Q: What does PET-OMat-S (machine-learned potential) give for Al replacing Ni in CuAl2-type NiTa2 (I4/mcm, No. 140) (site fraction 1/8)?
A: The energy of substitution is 0.46 eV.

Q: What does DFT (LDA) give for Ga replacing Sn in orthorhombic SnSi5C6 (Pmm2, No. 25) (site fraction 1/6) (remark: doubtful: it includes the strain energy of another functional's geometry)?
A: The energy of substitution is -0.54 eV.